HSE06 hybrid DFT run on GaAlPAs in P3m1, +1.5% biaxial strain in the (0001) plane finished: electron effective mass m* = 0.13 m_0
r2SCAN meta-GGA run on C6H16O14 in P-1 finished: electron effective mass m* = 0.68 m_0
DFT (PBEsol) run on PbHgSe2 in I-42d finished: electron effective mass m* = 0.43 m_0
BLYP run on Mg4CdSnS6 in P2/m, on the lattice of Mg4CdZnS6 finished: electron effective mass m* = 0.32 m_0
AK13 run on alpha-cristobalite GeO2 in P4_12_12, +1.6% biaxial strain in the (100) plane finished: electron effective mass m* = 0.67 m_0
TASK run on ordered Al0.25Ga0.75N in Amm2, on the lattice of AlIn3N4 finished: electron effective mass m* = 0.16 m_0
rVV10 run on C6H12N2S4 in P-1 (remark: doubtful) finished: electron effective mass m* = 0.61 m_0
HSE06+D3 run on BI3 in P6_3/m (remark: doubtful: two programs disagree under rev-vdW-DF2) finished: electron effective mass m* = 1.99 m_0
WC run on Ge2TeS3 in C2, -0.5% uniaxial strain along [010] finished: electron effective mass m* = 0.79 m_0
r2SCAN meta-GGA run on B2SbAs in Cm, +2% uniaxial strain along [100] finished: electron effective mass m* = 0.29 m_0
vdW-DF-cx run on C8H12N4 in P-1, +1.2% uniaxial strain along [001] (remark: doubtful) finished: electron effective mass m* = 4.91 m_0
v2-sregTM run on CaPb2O5 in C2/c finished: electron effective mass m* = 0.23 m_0
AM05 run on Zn2HgS2Te in I-4m2, at 6 GPa finished: electron effective mass m* = 0.10 m_0
HISS run on C10H24Cu2N4O8 in P-1, at 0.5 GPa (remark: not the ground state; doubtful: the k-points may have missed a band edge, or a crossing of bands) finished: electron effective mass m* = 7.48 m_0
rev-vdW-DF2 run on SbAs3Se6 in P21/m finished: electron effective mass m* = 0.20 m_0
r2SCAN meta-GGA run on TiGeSe4O12 in P-1 (remark: doubtful) finished: electron effective mass m* = 3.30 m_0
r2SCAN meta-GGA run on Li3BiO4 in P2/c finished: electron effective mass m* = 0.55 m_0
r²SCAN+rVV10 run on α-SnSe in Pnma, +3.38% shear strain between [010] and [001] finished: electron effective mass m* = 0.22 m_0
LDA+SOC run on SnSSe in P6_3mc finished: electron effective mass m* = 0.30 m_0
r²SCAN+D4 run on MgZn5S4Se2 in P3m1, at 3 GPa finished: electron effective mass m* = 0.19 m_0
DFT-LDA run on C14H4S12 in P-1, -3% biaxial strain in the (001) plane (remark: doubtful: the result may have an error that comes from the set-up or the analysis) finished: electron effective mass m* = 2.74 m_0
r²SCAN+D3(BJ) run on C6H3Cl2NO2 in P2_1/m, at 2 GPa (remark: doubtful: two programs disagree under rVV10) finished: electron effective mass m* = 2.08 m_0
vdW-DF2 run on CaMg2BN3 in I4/mmm finished: electron effective mass m* = 0.28 m_0
rev-vdW-DF2 run on Pb2SnS3 in Amm2, -1.5% uniaxial strain along [001], other dimensions held finished: electron effective mass m* = 0.20 m_0
DFT (PBEsol) run on SnGe5SeTe5 in Pm (remark: doubtful: the gap is so narrow that the bands may be inverted) finished: electron effective mass m* = 0.11 m_0
r2SCAN meta-GGA run on Au2ZnGeSe4 in Pmn2_1 finished: electron effective mass m* = 0.35 m_0
WC run on Li4CoSn2S7 in C2 (remark: doubtful: the result may owe much to the strain of another method's geometry) finished: electron effective mass m* = 2.80 m_0
r2SCAN meta-GGA run on ordered Mg0.375Hg0.625S in R3m, at 3 GPa finished: electron effective mass m* = 0.11 m_0
mBEEF run on C28H32CdO9 in C2 finished: electron effective mass m* = 3.42 m_0
LAK run on Cs2HfBr5I in I4mm, -2% biaxial strain in the (110) plane (remark: doubtful) finished: electron effective mass m* = 1.56 m_0
DFT (PBEsol) run on Zn2Cd3SSe4 in Imm2 finished: electron effective mass m* = 0.08 m_0
r²SCAN+D3(BJ) run on C12H12S4 in P21/c finished: electron effective mass m* = 2.93 m_0